{"formula": "TaNi", "sg": "No. 123", "xc": "HISS", "min. optical phonon freq. at Γ (imag. as negative) [1/cm]": 173.4}
{"formula": "SrRuP", "sg": "P4/nmm", "case": "-0.8% biaxial strain in the (001) plane", "xc": "HSE", "min. optical phonon freq. at Γ (imag. as negative) [1/cm]": 82.90}
{"formula": "FrBiN2", "sg": "No. 227", "case": "in the FrNbN2 lattice", "xc": "PET-MAD-S 1.6 (machine-learned potential)", "min. optical phonon freq. at Γ (imag. as negative) [1/cm]": -340.9}
{"formula": "BeCdSn2SbAs3", "sg": "No. 8", "case": "-2.4% (001) biaxial strain", "xc": "r²SCAN", "min. optical phonon freq. at Γ (imag. as negative) [1/cm]": 53.15}